Simulation summary

Task: estimate the HSE06 result for Ga on Al's site next to interstitial O in α-Al2O3 (space group R-3c) (charge +1, spin 1/2, about C1 symmetry, nucleus: O with 4 Al at 1.85 to 2.05 Å, 2.26 Å from the atom with the most spin).
Answer: net p-electron spin within the atom's projector augmented-wave sphere 0.099 electrons